First-principles data

r2SCAN+rVV10 run on tetragonal NaBeAs2 (sodium beryllium arsenide) (P4/nmm) finished: least plasma energy over polarisations = 0.25 eV, share of sunlight that a flat surface absorbs = 37 %, plasmonic quality −ε1/ε2 at 633 nm = 1.56, reflectance at 633 nm = 63 %, transmittance of daylight through a film 10 nm thick = 62 %, contrast of the reflectance between polarisations at 633 nm = 60 points
r2SCAN+D3 run on monoclinic BaN2 (barium nitride) (C2/c) finished: least plasma energy over polarisations = 2.85 eV, share of sunlight that a flat surface absorbs = 32 %
r²SCAN run on tetragonal Ba2TiNbO5S (P4mm), wavelength: 633, thickness: 10 finished: least plasma energy over polarisations = 0.09 eV, width of the clear window above the lowest plasmon = 1.94 eV, reflectance at 633 nm = 11 %, plasmonic quality −ε1/ε2 at 633 nm = 0.00, lightness L* = 43, redness a* = 0.00
r2SCAN+rVV10 run on cubic SrSb4 (strontium antimonide) (Im-3m) finished: least plasma energy over polarisations = 6.79 eV, share of sunlight that a flat surface absorbs = 11 %, plasmonic quality −ε1/ε2 at 532 nm = 3.15, reflectance at 532 nm = 86 %, transmittance of daylight through a film 10 nm thick = 41 %, contrast of the reflectance between polarisations at 532 nm = 0 points
r²SCAN run on rhombohedral intermetallic Li15Cu8Al6 (R-3m) finished: least plasma energy over polarisations = 4.43 eV, share of sunlight that a flat surface absorbs = 18 %, plasmonic quality −ε1/ε2 at 633 nm = 3.41, reflectance at 633 nm = 87 %, transmittance of daylight through a film 10 nm thick = 56 %, contrast of the reflectance between polarisations at 633 nm = 5 points
r2SCAN+rVV10 run on tetragonal Y2BiThO4 (yttrium bismuth thorium oxide) (P4/mmm) finished: least plasma energy over polarisations = 0.08 eV, share of sunlight that a flat surface absorbs = 54 %, plasmonic quality −ε1/ε2 at 633 nm = 0.00, reflectance at 633 nm = 41 %
PBEsol run on cubic RhPdSi (rhodium palladium silicide) (F-43m), wavelength: 633, thickness: 10 finished: least plasma energy over polarisations = 6.34 eV, reflectance at 633 nm = 58 %, plasmonic quality −ε1/ε2 at 633 nm = 0.22, lightness L* = 81, redness a* = -4, yellowness b* = 13
PBEsol run on tetragonal intermetallic SrHgTl2 (P4/mmm), wavelength: 532, thickness: 10 finished: least plasma energy over polarisations = 6.46 eV, reflectance at 532 nm = 84 %, plasmonic quality −ε1/ε2 at 532 nm = 2.77, lightness L* = 93, redness a* = -2, yellowness b* = 8
PBE run on Na3VPt4 (I-43m), wavelength: 633, thickness: 10 finished: least plasma energy over polarisations = 2.59 eV, reflectance at 633 nm = 64 %, plasmonic quality −ε1/ε2 at 633 nm = 0.28, lightness L* = 82, redness a* = 2, yellowness b* = 0.00